First-principles data

amorphous InGaZnO_x (In/Ga/Zn molar ratio 1/3/2), In atom (bonded to 6 O; 2.62 Å from the defect) at interstitial H (charge +1; as a hydroxyl; nearest metals Zn at 2.5 Å, Zn at 2.5 Å, In at 2.6 Å, In at 2.7 Å and In at 2.8 Å) by r²SCAN (remark: not checked against measurements; a learned potential made the glass; without the cell's charged background, about 0.2 eV higher per unit of positive charge; with the core hole its sign may differ) → initial-state In 1s binding-energy shift (relative to its element's mean in the defect-free film) 0.16 eV, initial-state In 1s binding-energy shift (relative to the same atom without the defect) 0.42 eV
amorphous In-Ga-Zn oxide (In:Ga:Zn = 2:3:1), In atom (bonded to 6 O; 2.66 Å from the defect) at interstitial H (charge +1; as a hydroxyl; nearest metals Ga at 2.6 Å, In at 2.7 Å, In at 2.7 Å, Zn at 3.2 Å and Ga at 3.2 Å) by r²SCAN (remark: not checked against measurements; a learned potential made the glass; includes a lasting rearrangement of the glass; without the cell's charged background, about 0.2 eV higher per unit of positive charge; with the core hole its sign may differ) → initial-state In 1s binding-energy shift (relative to its element's mean in the defect-free film) 0.09 eV, initial-state In 1s binding-energy shift (relative to the same atom without the defect) 0.08 eV
InGaZnO4 (amorphous, quench rate = 3 K/ps), In atom (with a share of the trapped electrons; neighbours O at 2.14, 2.22 and 2.29 Å; nearest metal In at 2.98 Å; 1.41 Å from the defect) at an O vacancy (charge 0; the missing O was bonded to 2 In and 1 Ga; nearest metals In at 1.4 Å, In at 2.3 Å, Ga at 2.4 Å, In at 3.1 Å and Zn at 3.2 Å) by r²SCAN (remark: not checked against measurements; a learned potential made the glass; with the core hole its sign may differ) → initial-state In 1s binding-energy shift (relative to its element's mean in the defect-free film) 0.39 eV, initial-state In 1s binding-energy shift (relative to the same atom without the defect) -0.04 eV
amorphous In-Ga oxide (In:Ga = 2:1), In atom (bonded to 5 O; 3.57 Å from the defect) at an O vacancy holding two H (charge +2; as one H on metal and a hydroxyl; the missing O was bonded to 2 In and 1 Ga; nearest metals Ga at 1.9 Å, In at 2.2 Å, In at 2.2 Å, In at 3.4 Å and In at 3.7 Å) by r²SCAN (remark: not checked against measurements; a learned potential made the glass; without the cell's charged background, about 0.2 eV higher per unit of positive charge; with the core hole its sign may differ) → initial-state In 1s binding-energy shift (relative to its element's mean in the defect-free film) 0.59 eV, initial-state In 1s binding-energy shift (relative to the same atom without the defect) 0.03 eV
In2O3 (amorphous), In atom (with a share of the trapped electrons; neighbours O at 2.08, 2.09, 2.15 and 2.47 Å; nearest metal In at 2.82 Å; 4.18 Å from the defect) at interstitial H (charge -1; as a hydroxyl; nearest metals In at 2.5 Å, In at 2.6 Å, In at 2.8 Å, In at 2.9 Å and In at 3.3 Å) by r²SCAN (remark: not checked against measurements; a learned potential made the glass; it may ionize in a larger cell; metals trap two of the electrons, and in HSE06 such forms are almost never as stable as charge +1; without the cell's charged background, about 0.2 eV higher per unit of positive charge; with the core hole its sign may differ) → initial-state In 1s binding-energy shift (relative to its element's mean in the defect-free film) 0.44 eV, initial-state In 1s binding-energy shift (relative to the same atom without the defect) -0.12 eV
amorphous In-Ga-Zn oxide (In:Ga:Zn = 5:1:6), In atom (bonded to 6 O; 3.68 Å from the defect) at interstitial H (charge -1; as a hydroxyl; nearest metals In at 2.7 Å, Zn at 2.7 Å, Ga at 2.8 Å, Zn at 2.8 Å and Zn at 3.3 Å) by r²SCAN (remark: not checked against measurements; a learned potential made the glass; it may ionize in a larger cell; metals trap two of the electrons, and in HSE06 such forms are almost never as stable as charge +1; without the cell's charged background, about 0.2 eV higher per unit of positive charge; with the core hole its sign may differ) → initial-state In 1s binding-energy shift (relative to its element's mean in the defect-free film) 0.07 eV, initial-state In 1s binding-energy shift (relative to the same atom without the defect) 0.07 eV
amorphous ternary oxide containing indium and zinc in a mole ratio of 2 to 1, In atom (bonded to 6 O; 3.70 Å from the defect) at interstitial H (charge -1; as a hydroxyl; nearest metals Zn at 2.5 Å, Zn at 2.7 Å, In at 2.7 Å, In at 3.0 Å and In at 3.0 Å) by r²SCAN (remark: not checked against measurements; a learned potential made the glass; the structure isn't a minimum in HSE06; it may ionize in a larger cell; metals trap two of the electrons, and in HSE06 such forms are almost never as stable as charge +1; includes a lasting rearrangement of the glass; without the cell's charged background, about 0.2 eV higher per unit of positive charge; with the core hole its sign may differ) → initial-state In 1s binding-energy shift (relative to its element's mean in the defect-free film) -0.18 eV, initial-state In 1s binding-energy shift (relative to the same atom without the defect) 0.01 eV
amorphous InGaZnO_x (In/Ga/Zn molar ratio 2/1/1), In atom (bonded to 5 O; 3.96 Å from the defect) at an O vacancy holding one H (charge -1; as H on metal; the missing O was bonded to 1 In, 1 Ga and 1 Zn; nearest metals Ga at 1.5 Å, In at 1.9 Å, Zn at 2.4 Å, Ga at 3.4 Å and Ga at 3.6 Å) by r²SCAN (remark: not checked against measurements; a learned potential made the glass; it may ionize in a larger cell; metals trap two of the electrons, and in HSE06 such forms are almost never as stable as charge +1; without the cell's charged background, about 0.2 eV higher per unit of positive charge; with the core hole its sign may differ) → initial-state In 1s binding-energy shift (relative to its element's mean in the defect-free film) 0.37 eV, initial-state In 1s binding-energy shift (relative to the same atom without the defect) -0.07 eV
amorphous In-Zn oxide (In:Zn = 5:1), In atom (bonded to 5 O; 3.76 Å from the defect) at interstitial H (charge -1; as a hydroxyl; nearest metals Zn at 2.5 Å, In at 2.6 Å, In at 2.6 Å, In at 2.7 Å and In at 3.1 Å) by r²SCAN (remark: not checked against measurements; a learned potential made the glass; it may ionize in a larger cell; metals trap two of the electrons, and in HSE06 such forms are almost never as stable as charge +1; includes a lasting rearrangement of the glass; without the cell's charged background, about 0.2 eV higher per unit of positive charge; with the core hole its sign may differ) → initial-state In 1s binding-energy shift (relative to its element's mean in the defect-free film) 0.38 eV, initial-state In 1s binding-energy shift (relative to the same atom without the defect) -0.05 eV
amorphous InGaZnO_x (In/Ga/Zn molar ratio 2/1/2), In atom (bonded to 6 O; 3.86 Å from the defect) at interstitial H (charge -1; as a hydroxyl; nearest metals Zn at 2.6 Å, Zn at 2.7 Å, In at 2.7 Å, Ga at 3.0 Å and Zn at 3.2 Å) by r²SCAN (remark: not checked against measurements; a learned potential made the glass; it may ionize in a larger cell; metals trap two of the electrons, and in HSE06 such forms are almost never as stable as charge +1; includes a lasting rearrangement of the glass; without the cell's charged background, about 0.2 eV higher per unit of positive charge; with the core hole its sign may differ) → initial-state In 1s binding-energy shift (relative to its element's mean in the defect-free film) -0.18 eV, initial-state In 1s binding-energy shift (relative to the same atom without the defect) -0.09 eV
amorphous ternary oxide containing indium and zinc in a mole ratio of 1 to 5, In atom (bonded to 6 O; to 5 O without the defect; 2.88 Å from the defect) at an O vacancy (charge +2; the missing O was bonded to 4 Zn; nearest metals Zn at 2.2 Å, Zn at 2.2 Å, Zn at 2.3 Å, Zn at 2.6 Å and In at 2.9 Å) by r²SCAN (remark: not checked against measurements; a learned potential made the glass; without the cell's charged background, about 0.2 eV higher per unit of positive charge; with the core hole its sign may differ) → initial-state In 1s binding-energy shift (relative to its element's mean in the defect-free film) 0.25 eV, initial-state In 1s binding-energy shift (relative to the same atom without the defect) -0.06 eV
amorphous InGaZnO_x (In/Ga/Zn molar ratio 1/4/1), In atom (bonded to 5 O; 3.96 Å from the defect) at interstitial H (charge +1; as a hydroxyl; nearest metals Ga at 2.4 Å, In at 2.8 Å, Ga at 2.8 Å, Ga at 3.0 Å and In at 3.1 Å) by r²SCAN (remark: not checked against measurements; a learned potential made the glass; without the cell's charged background, about 0.2 eV higher per unit of positive charge; with the core hole its sign may differ) → initial-state In 1s binding-energy shift (relative to its element's mean in the defect-free film) 0.44 eV, initial-state In 1s binding-energy shift (relative to the same atom without the defect) 0.01 eV
amorphous ternary oxide containing indium and zinc in a mole ratio of 1 to 2, In atom (bonded to 6 O; 3.42 Å from the defect) at interstitial H (charge +1; as a hydroxyl; nearest metals Zn at 2.3 Å, In at 2.5 Å, In at 2.6 Å, In at 2.8 Å and In at 2.9 Å) by r²SCAN (remark: not checked against measurements; a learned potential made the glass; without the cell's charged background, about 0.2 eV higher per unit of positive charge; with the core hole its sign may differ) → initial-state In 1s binding-energy shift (relative to its element's mean in the defect-free film) -0.12 eV, initial-state In 1s binding-energy shift (relative to the same atom without the defect) 0.07 eV
amorphous InGaZnO_x (In/Ga/Zn molar ratio 5/1/3), In atom (bonded to 6 O; 3.70 Å from the defect) at interstitial H (charge -1; as H on metal; nearest metals In at 1.8 Å, In at 1.9 Å, Zn at 2.8 Å, Ga at 2.9 Å and Zn at 3.2 Å) by r²SCAN (remark: not checked against measurements; a learned potential made the glass; usually not the lowest form at this charge; without the cell's charged background, about 0.2 eV higher per unit of positive charge; with the core hole its sign may differ) → initial-state In 1s binding-energy shift (relative to its element's mean in the defect-free film) -0.37 eV, initial-state In 1s binding-energy shift (relative to the same atom without the defect) 0.08 eV
amorphous InGaZnO_x (In/Ga/Zn molar ratio 10/1/1), In atom (neighbours O at 2.11, 2.24, 2.24, 2.33 and 2.38 Å; H at 1.76 Å; nearest metal Zn at 3.13 Å; 1.76 Å from the defect) at interstitial H (charge -1; as H on metal; nearest metals In at 1.8 Å, Zn at 2.7 Å, In at 2.9 Å, In at 3.3 Å and Ga at 3.3 Å) by r²SCAN (remark: not checked against measurements; a learned potential made the glass; the structure isn't a minimum in HSE06; usually not the lowest form at this charge; without the cell's charged background, about 0.2 eV higher per unit of positive charge; with the core hole its sign may differ) → initial-state In 1s binding-energy shift (relative to its element's mean in the defect-free film) 0.11 eV, initial-state In 1s binding-energy shift (relative to the same atom without the defect) -0.71 eV
amorphous In-Ga-Zn oxide (In:Ga:Zn = 3:1:1), In atom (neighbours O at 2.10, 2.14, 2.17, 2.19, 2.35 and 2.43 Å; nearest metal Ga at 2.87 Å; 2.62 Å from the defect) at interstitial H (charge +1; as a hydroxyl; nearest metals Zn at 2.3 Å, In at 2.6 Å, In at 2.6 Å, In at 2.6 Å and In at 3.0 Å) by r²SCAN (remark: not checked against measurements; a learned potential made the glass; the structure isn't a minimum in HSE06; includes a lasting rearrangement of the glass; without the cell's charged background, about 0.2 eV higher per unit of positive charge; with the core hole its sign may differ) → initial-state In 1s binding-energy shift (relative to its element's mean in the defect-free film) 0.70 eV, initial-state In 1s binding-energy shift (relative to the same atom without the defect) 0.59 eV
amorphous ternary oxide containing indium and zinc in a mole ratio of 1 to 3, In atom (bonded to 6 O; 2.95 Å from the defect) at interstitial H (charge +1; as a hydroxyl; nearest metals Zn at 2.4 Å, Zn at 2.4 Å, Zn at 2.6 Å, In at 2.6 Å and In at 2.9 Å) by r²SCAN (remark: not checked against measurements; a learned potential made the glass; without the cell's charged background, about 0.2 eV higher per unit of positive charge; with the core hole its sign may differ) → initial-state In 1s binding-energy shift (relative to its element's mean in the defect-free film) 0.51 eV, initial-state In 1s binding-energy shift (relative to the same atom without the defect) 0.35 eV
amorphous ternary oxide containing indium and gallium in a mole ratio of 1 to 1, In atom (bonded to 4 O; 1.82 Å from the defect) at an O vacancy with one H 3.2 Å away (charge -1; as H on metal; the missing O was bonded to 3 In and 1 Ga; the metals nearest to the vacant site are Ga at 1.7 Å, In at 1.8 Å, In at 2.5 Å, Ga at 3.6 Å and Ga at 3.7 Å) by r²SCAN (remark: not checked against measurements; a learned potential made the glass; metals trap two of the electrons, and in HSE06 such forms are almost never as stable as charge +1; without the cell's charged background, about 0.2 eV higher per unit of positive charge; with the core hole its sign may differ) → initial-state In 1s binding-energy shift (relative to its element's mean in the defect-free film) -0.23 eV, initial-state In 1s binding-energy shift (relative to the same atom without the defect) -0.45 eV
amorphous InGaZnO_x (In/Ga/Zn molar ratio 1/3/6), In atom (bonded to 5 O; 3.52 Å from the defect) at an O vacancy (charge 0; the missing O was bonded to 3 In and 1 Zn; nearest metals In at 2.0 Å, Zn at 2.4 Å, In at 2.5 Å, In at 2.5 Å and In at 3.0 Å) by r²SCAN (remark: not checked against measurements; a learned potential made the glass; it may ionize in a larger cell; with the core hole its sign may differ) → initial-state In 1s binding-energy shift (relative to its element's mean in the defect-free film) -0.07 eV, initial-state In 1s binding-energy shift (relative to the same atom without the defect) 0.05 eV
amorphous ternary oxide containing indium and gallium in a mole ratio of 1 to 2, In atom (bonded to 6 O; 2.90 Å from the defect) at an O vacancy holding two H (charge +2; as one H on metal and a hydroxyl; the missing O was bonded to 3 Ga; nearest metals Ga at 1.8 Å, Ga at 2.3 Å, Ga at 2.7 Å, Ga at 3.0 Å and Ga at 3.0 Å) by r²SCAN (remark: not checked against measurements; a learned potential made the glass; without the cell's charged background, about 0.2 eV higher per unit of positive charge; with the core hole its sign may differ) → initial-state In 1s binding-energy shift (relative to its element's mean in the defect-free film) -0.14 eV, initial-state In 1s binding-energy shift (relative to the same atom without the defect) 0.31 eV
amorphous In-Ga-Zn oxide (In:Ga:Zn = 4:2:3), In atom (bonded to 5 O; 4.00 Å from the defect) at an O vacancy (charge +2; the missing O was bonded to 2 In, 1 Ga and 1 Zn; nearest metals In at 2.1 Å, Zn at 2.3 Å, Ga at 2.5 Å, In at 2.7 Å and In at 3.4 Å) by r²SCAN (remark: not checked against measurements; a learned potential made the glass; without the cell's charged background, about 0.2 eV higher per unit of positive charge; with the core hole its sign may differ) → initial-state In 1s binding-energy shift (relative to its element's mean in the defect-free film) 0.10 eV, initial-state In 1s binding-energy shift (relative to the same atom without the defect) -0.01 eV
amorphous In-Ga oxide (In:Ga = 3:1), In atom (bonded to 5 O; 3.66 Å from the defect) at an O vacancy holding two H (charge 0; as two H on metals; the missing O was bonded to 3 In and 1 Ga; nearest metals In at 2.1 Å, Ga at 2.2 Å, In at 2.3 Å, In at 2.4 Å and In at 3.3 Å) by r²SCAN (remark: not checked against measurements; a learned potential made the glass; with the core hole its sign may differ) → initial-state In 1s binding-energy shift (relative to its element's mean in the defect-free film) -0.36 eV, initial-state In 1s binding-energy shift (relative to the same atom without the defect) -0.04 eV
amorphous InGaZnO_x (In/Ga/Zn molar ratio 3/2/1), In atom (bonded to 6 O; 3.78 Å from the defect) at an O vacancy holding one H (charge -1; as H on metal; the missing O was bonded to 2 In, 1 Ga and 1 Zn; nearest metals Ga at 1.6 Å, In at 2.1 Å, In at 2.2 Å, Zn at 2.9 Å and Zn at 3.0 Å) by r²SCAN (remark: not checked against measurements; a learned potential made the glass; it may ionize in a larger cell; metals trap two of the electrons, and in HSE06 such forms are almost never as stable as charge +1; without the cell's charged background, about 0.2 eV higher per unit of positive charge; with the core hole its sign may differ) → initial-state In 1s binding-energy shift (relative to its element's mean in the defect-free film) -0.23 eV, initial-state In 1s binding-energy shift (relative to the same atom without the defect) -0.02 eV
amorphous InGaZnO_x (In/Ga/Zn molar ratio 1/2/1), In atom (bonded to 6 O; 3.93 Å from the defect) at interstitial H (charge -1; as a hydroxyl; nearest metals Ga at 2.5 Å, Ga at 2.5 Å, Ga at 2.8 Å, In at 2.8 Å and In at 3.0 Å) by r²SCAN (remark: not checked against measurements; a learned potential made the glass; it may ionize in a larger cell; metals trap two of the electrons, and in HSE06 such forms are almost never as stable as charge +1; includes a lasting rearrangement of the glass; without the cell's charged background, about 0.2 eV higher per unit of positive charge; with the core hole its sign may differ) → initial-state In 1s binding-energy shift (relative to its element's mean in the defect-free film) 0.10 eV, initial-state In 1s binding-energy shift (relative to the same atom without the defect) 0.21 eV
amorphous ternary oxide containing indium and gallium in a mole ratio of 1 to 5, In atom (bonded to 5 O; 2.32 Å from the defect) at an O vacancy holding two H (charge +2; as one H on metal and a hydroxyl; the missing O was bonded to 1 In and 2 Ga; nearest metals Ga at 1.8 Å, Ga at 1.9 Å, In at 2.3 Å, Ga at 3.1 Å and Ga at 3.3 Å) by r²SCAN (remark: not checked against measurements; a learned potential made the glass; without the cell's charged background, about 0.2 eV higher per unit of positive charge; with the core hole its sign may differ) → initial-state In 1s binding-energy shift (relative to its element's mean in the defect-free film) 0.53 eV, initial-state In 1s binding-energy shift (relative to the same atom without the defect) 0.28 eV
amorphous InGaZnO_x (In/Ga/Zn molar ratio 2/1/3), In atom (bonded to 6 O; 3.20 Å from the defect) at interstitial H (charge +1; as a hydroxyl; nearest metals In at 2.5 Å, In at 2.6 Å, Ga at 2.6 Å, Zn at 2.7 Å and In at 2.7 Å) by r²SCAN (remark: not checked against measurements; a learned potential made the glass; without the cell's charged background, about 0.2 eV higher per unit of positive charge; with the core hole its sign may differ) → initial-state In 1s binding-energy shift (relative to its element's mean in the defect-free film) -0.16 eV, initial-state In 1s binding-energy shift (relative to the same atom without the defect) 0.09 eV